Simulation summary

* zinc-blende BP [F4̄3m], boron-site indium, neutral charge state: PBEsol (partly with r2SCAN force constants) + T-matrix (remark: not checked against measurements; from a small supercell, whose images affect the defect strongly) ν_res, lowest resonant scattering frequency of phonons, sharp or broad, from phase shifts 3.3 THz
* cubic Y₂O₃ [Ia3̄], yttrium-site tin, Y sublattice position coordinated by 6 O atoms, mean separation 2.28 Å, total spin magnetization 0 μB (charge state -1), 1 μB (charge state -2): hybrid DFT (HSE06) (remark: one charge is never the lowest (negative U)) (-2/-1) charge transition level above the VBM 5.38 eV, (-2/-1) charge transition level below the CBM 0.28 eV
* Si₃H₈* → SiH₃SiH₂* + SiH₃* on Si-terminated TaSi₂(101̄2) with 7.9 CH₃ nm⁻² preadsorbed, cell cross-section 1.53 nm^2: RPBE//rev-vdW-DF2 (remark: the surface itself rearranges; the layer rearranges into a higher form than its reference, and a lower one may exist; an adsorbed state may be short-lived; the layer has a lower arrangement that the search missed; counts from the reactant's rearranged layer; the top may be too high, as its layer is in a higher form than the reactant's; further bonds break past the saddle) reverse reaction barrier with respect to separately adsorbed products 1.74 eV
* the second transition state in the aqueous oxidation of the Si-H bond of SiH-H on an edge of a ten-atom cage cut from silicon and capped with H, as on a (100) face (a cluster model of silicon) by H2O2 with NH3, 3 further explicit waters, etchant at 1 mol/L, its parts already together, multistep oxidation; at this point: H-O forms, Si-H breaks, O-O breaks and H transfer: B3LYP-D4/C-PCM Si–H distance to the leaving group 1.602 angstrom, magnitude of the imaginary vibrational frequency 667 cm⁻¹
* rhombohedral LaAlO₃, aluminum-site iron, most stable configuration of each charge state: hybrid DFT (HSE06) (remark: rough, as the host's stress is far from linear; not checked against measurements) V_rel (q = 0) 6.7 Å3
* diamond cubic Si [Fd3̄m], interstitial vanadium neighboring a substitutional gold atom, most stable configuration of each charge state: hybrid DFT (HSE06) (remark: the spin is unsure) (-1/0) charge transition level above the VBM 0.73 eV, rate of change with pressure of E_T − E_V for the (0/-1) level -3 meV/GPa, pressure coefficient of the (0/-1) transition level relative to the conduction band, as depth below the CBM -15 meV/GPa
* OH-terminated α-cristobalite SiO₂(101) with 4.9 single Si-OH groups per nm², band of the O-H stretch of weakly hydrogen-bonded OH bonded to Si (the lower in wavenumber of 2 such; one mode per cell) at the reacting site after the step O-H* + BCl3 → O-BCl2* + HCl, supercell cross-section 1.6 nm²: rev-vdW-DF2 (remark: not checked against measurements; the product may have lower forms) per-cell infrared absorption intensity for light polarized normal to the surface 120 km/mol
* wurtzite AlN, aluminum-site zirconium, charge 0, spin 1/2, about Cs symmetry, nucleus: Al with 4 N at 1.85 to 1.90 Å, 3.2 Å from the atom with the most spin, mean of 2 alike: DD-PBE0 on HSE06 geometries (remark: the sign means little, as η is near 1) ²⁷Al nuclear quadrupole coupling constant (NQCC) 2.24 MHz
* amorphous indium-zinc oxide (1:2 In:Zn), 13 O atoms (those within 4 Å of the defect) at interstitial H (charge -1; as H on metal; nearest metals Zn at 1.6 Å, In at 1.9 Å, Zn at 2.1 Å, Zn at 2.6 Å and Zn at 3.2 Å): DFT (r2SCAN) (remark: not checked against measurements; a learned potential made the glass; usually not the lowest form at this charge; without the cell's charged background, about 0.2 eV higher per unit of positive charge) initial-state contribution to the mean oxygen 1s binding-energy shift from the same atoms in the absence of the defect -0.13 eV
* Ta2N [P-3m1]: PBEsol + non-self-consistent spin-orbit coupling on rescaled r2SCAN geometries (remark: not checked against measurements) bulk ballistic conductance per unit area along [0001] at 300 K 0.859 ×10¹⁵ S/m²
* bare cubic TaN(100), distorted, S atom (bonded to Ta of the surface) of reacted SF4 (split into S (on Ta) and 4 × F (on Ta)), coverage 0.65 per nm²: RPBE ΔSCF on r2SCAN+rVV10 geometries (remark: not checked against measurements; the thin slab distorts; the surface is metastable, as it has a lower form; the slab is probably too thin, so it may be 0.4 eV off; other products may be lower) XPS chemical shift of S 2p3/2 vs. S bonded to 4 F in SF₄(g) (adsorbate-free surface work function added) -12.99 eV
* amorphous In-Ga-Zn-O (In:Ga:Zn = 10:1:1), O atom (bonded to 4 In; to 3 In without the defect; 2.98 Å from the defect) at an O vacancy holding two H (charge +2; as one H on metal and a hydroxyl; the missing O was bonded to 2 In and 1 Ga; nearest metals Ga at 1.8 Å, In at 2.0 Å, In at 2.3 Å, In at 3.2 Å and In at 3.5 Å): DFT (r2SCAN) (remark: not checked against measurements; a learned potential made the glass; without the cell's charged background, about 0.2 eV higher per unit of positive charge; with the core hole its sign may differ) initial-state O 1s core-level binding energy shift relative to the O average in the defect-free film 0.20 eV, initial-state O 1s core-level binding energy shift relative to the same atom in the defect-free structure 0.54 eV
* amorphous In-Ga-Zn-O (In:Ga:Zn = 1:3:2), Ga atom (bonded to 4 O; 3.20 Å from the defect) at an O vacancy with one H 3.9 Å away (charge -1; as H on metal; the missing O was bonded to 1 Ga and 3 Zn; the metals nearest to the vacant site are Ga at 1.6 Å, Zn at 1.6 Å, Ga at 2.0 Å, Ga at 3.2 Å and Ga at 3.3 Å): LAK on r2SCAN geometries (remark: such values missed their lab check; a learned potential made the glass; it may ionize in a larger cell; metals trap two of the electrons, and in HSE06 such forms are almost never as stable as charge +1) C_Q(⁷¹Ga) 13.0 MHz
* 4H-SiC [P63mc], interstitial Zn, 4H polytype, neutral, 1e20 defects/cm³: HSE06 (partly with r2SCAN force constants) + T-matrix and Boltzmann transport (remark: the same calculation in r2SCAN missed its lab check; from a small supercell, whose images affect the defect strongly) mean inverse phonon lifetime at 2 THz from defect-induced force-constant changes alone 0.10 ns⁻¹, mean inverse phonon lifetime at 3 THz from defect-induced force-constant changes alone 0.60 ns⁻¹, mean inverse phonon lifetime at 4 THz from defect-induced force-constant changes alone 2.3 ns⁻¹, mean inverse phonon lifetime at 6 THz from defect-induced force-constant changes alone 24 ns⁻¹, mean inverse phonon lifetime at 8 THz from defect-induced force-constant changes alone 140 ns⁻¹, mean inverse phonon lifetime at 12 THz from defect-induced force-constant changes alone 130 ns⁻¹
* cubic ZrN [Fm3̄m], palladium diffusion by exchange with a vacancy, N-site substitutional–vacancy pair, vacancy also on the N site: optB86b-vdW on r2SCAN geometries (remark: the same calculation in r2SCAN missed its lab check) diffusion activation energy at constant vacancy concentration 3.38 eV
* amorphous indium-gallium oxide (1:5 In:Ga), O atom (neighbours Ga at 1.85 Å (which has 4 O), Ga at 1.86 Å (4 O), In at 2.16 Å (5 O)), defect-free, melt-quenched sample 2, broadened by 1 eV, energy scale aligned to the experimental peak of ZnO: r2SCAN with half a core hole (remark: such values missed their lab check; a learned potential made the glass) O K-edge onset energy (σ = 0.25 Mb) 532.60 eV, center of gravity of the O K-edge absorption from 528 to 548 eV 539.09 eV, O K-edge XANES peak energy (peak 1 of 4) 534.8 eV, position of the 2nd of 4 oxygen K-edge absorption peaks 538.1 eV, O K-edge XANES peak position (peak 3 of 4) 541.2 eV, O K-edge XAS peak position (4th of 4 peaks) 546.2 eV
* amorphous In-Ga-Zn-O (In:Ga:Zn = 1:1:4), Zn atom (bonded to 4 O at 1.96 to 2.10 Å), pristine structure from quench run 6: r2SCAN with semicore states (remark: such values missed their lab check; a learned potential made the glass) ⁶⁷Zn quadrupole coupling constant (C_Q) 18.1 MHz
* amorphous In-Ga-Zn oxide (In:Ga:Zn = 1:4:1), Ga atom (bonded to 5 O; 3.36 Å from the defect) at an O vacancy holding one H (charge -1; as H on metal; the missing O was bonded to 1 In, 2 Ga and 1 Zn; nearest metals Ga at 1.7 Å, Zn at 2.1 Å, In at 2.3 Å, Ga at 2.6 Å and Ga at 3.4 Å): DFT (r2SCAN) (remark: such values missed their lab check; a learned potential made the glass; metals trap two of the electrons, and in HSE06 such forms are almost never as stable as charge +1; includes a lasting rearrangement of the glass) C_Q(⁷¹Ga) 11.7 MHz, asymmetry parameter of the nuclear quadrupole interaction 0.56
* non-crystalline Al₂O₃ carrying 7.2 fluorine atoms per nm² of surface, O atom (bonded to Ru, and to Al of the surface) of intact adsorbed RuO4, surface coverage 0.90 nm⁻²: r2SCAN ΔSCF on r2SCAN+rVV10 geometries (remark: its lab check passed, but had no case like this; one small patch, and a learned potential made the glass; the surface is metastable, as it has a lower form; less sure, as electrons probably drifted into a level that the hole pulls down) E_B(O 1s) (adsorbate-free surface E_vac = 0, calibrated to one experimental line) 539.07 eV, O 1s BE shift from the substrate signal 1.35 eV, final-state contribution to the O 1s core-level shift relative to the substrate peak -1.33 eV
* orthorhombic Si₂N₂O [Cmc2₁], nitrogen-site carbon neighboring nitrogen-site carbon, most stable configuration of each charge state: DD-r2SCAN (remark: the supercell may bias an open shell's anisotropy; not checked against measurements) lowest principal value of the force dipole tensor at defect charge q = 0 (positive when it dilates the crystal) 5.5 eV, middle principal value of the elastic dipole tensor P_ij at q = 0 (positive = expands the crystal) 7.3 eV, highest principal component of the elastic dipole tensor, P_max (charge state 0, positive for expansion of the host) 12.7 eV
* cubic diamond (C), substitutional cobalt atom, charge -2, spin 3/2, about Td symmetry, nucleus: C with 4 C at 1.52 to 1.55 Å, 3.92 Å from the atom with the most spin, mean of 12 alike: r2SCAN on HSE06 geometries Voronoi spin population of the atom 0.019 electrons
* vitreous MgSiO₃, one triplet O2 molecule, site of lowest insertion energy in one supercell, nearest atom of the unperturbed glass 2.73 Å from its center, tightest contact O–Mg 2.68 Å: PBE0-D3(BJ) on r2SCAN+rVV10 geometries (remark: not checked against measurements; a learned potential made the glass; the search can miss sites where the gas takes an electron or reacts) energy of solution from the gas phase (negative if energetically favourable) -0.15 eV
* RuF₅* → RuF₄* + F* on Ru(0001) precovered with 4.9 C₂H₅/nm², cell cross-section 1.02 nm^2: harmonic transition-state theory on rev-vdW-DF2 (remark: this method missed its lab check on clean surfaces' barriers; the layer has a lower arrangement that the search missed; the search may have missed a lower arrangement of the layer; any barrier to entering the layer is left out; may be too fast, as any rise to the separated fragments isn't counted; further bonds break past the saddle) decadic logarithm of the reactive sticking coefficient at 300 °C in the absence of blocking by the layer 0.0
* the reaction TiI4(g) + Si3H8(g) → TiSi2(s) + SiI4(g) + 4 H2(g): r2SCAN+rVV10//rev-vdW-DF2 (remark: this method missed its lab check, putting depositions too far uphill) electronic reaction energy ΔE_r -0.21 eV, ΔG_rxn (200 °C, each gas at 1 bar) -1.59 eV, ΔG_rxn (300 °C, each gas at 1 bar) -1.85 eV, ΔG_rxn (400 °C, each gas at 1 bar) -2.10 eV
* reactant complex of the gas-phase protolysis Nb((CH3)3CN)(N(CH3)2)3 + (CH3)2NNH2 → Nb(CH3N(CH3)NH)((CH3)3CN)(N(CH3)2)2 + HN(CH3)2, in the singlet electronic state: ωB97X-D3(BJ) entropy relative to the separated reactants at 298 K and 1 bar -195.0 J/(mol K), total Hirshfeld charge of the reactant 1 fragment -0.14 e
* outward diffusion of F at the Si-terminated ZrSi2(021) surface, axes c < a < b, the most weakly bound atom of an adsorbed layer of 4.9 F atoms/nm² (3 per cell), with the others left on the surface, from its most stable site up to 2.58 Å deep to that on the surface: RPBE on rescaled rev-vdW-DF2 geometries (remark: not checked against measurements; metastable, as a structure with another adatom moved lies lower; the saddle leads to a state with another adatom moved; not the effective barrier, as the route passes a lower minimum that would trap the atom) energy of the saddle point relative to the starting site, without zero-point energy 0.74 eV
* bilayer of H-WSeTe (Se-W-Te from the bottom) in AbA CbC stacking, bottom-up stacking notation, uppercase anions: HSE06-D3(BJ) on r2SCAN+rVV10 geometries (remark: not checked against measurements; sensitive to the layer spacing, which this method didn't relax) total energy minus that of the AbA BaB stacking sequence 52.49 meV per unit cell
* monoclinic ZrO₂(1̄11) hydroxylated to 4.5 bridged OH groups/nm², C atom (bonded to 3 C and Hf; one of 2 alike) of intact adsorbed Hf(MeCp)2Me(OMe), surface coverage 0.75 nm⁻²: r2SCAN ΔSCF on r2SCAN+rVV10 geometries (remark: its lab check passed, but had no case like this) E_B(C 1s) (adsorbate-free surface E_vac = 0, calibrated to one experimental line) 289.36 eV
* F-43m phase of GaP with Te-for-P substitution at 6.25% of the P positions (doping level 1.5×10²¹ cm⁻³), periodically repeated neutral dopants, lattice constants fixed at the undoped r2SCAN values, no SOC: HSE06 on r2SCAN geometries (remark: not checked against measurements) cell volume times rms matrix element of the dopant potential between conduction states separated by 1.15 Å⁻¹ and lying 0.03 eV from the band edge 100 eV Å³
* the reactant complex of the gas-phase oxidative addition Ir(Me-amd)(CO) + SiH2Cl2 → IrH(Me-amd)(SiHCl2)(CO), singlet; Me-amd: N,N'-dimethylacetamidinate: ωB97X-D3(BJ) entropy relative to the separated reactants at 298 K and 1 bar -182.2 J/(mol K), total Hirshfeld charge of the reactant 1 fragment 0.10 e
* amorphous Ga-Zn oxide (Ga:Zn = 2:1), Ga atom (bonded to 5 O; 3.51 Å from the defect) at an O vacancy (charge +2; the missing O was bonded to 3 Ga; nearest metals Ga at 2.0 Å, Ga at 2.5 Å, Ga at 3.1 Å, Ga at 3.5 Å and Ga at 3.5 Å): LAK on r2SCAN geometries (remark: such values missed their lab check; a learned potential made the glass) C_Q(⁷¹Ga) 21.5 MHz
* one hydrogen atom introduced into the amorphous W₆₄B₂₀N₁₆ structure, mean of the supercells, without zero-point correction: RPBE on rescaled r2SCAN geometries (remark: not checked against measurements; a learned potential made the glass) dissolution energy per atom from gaseous H₂ at the most stable site 0.09 eV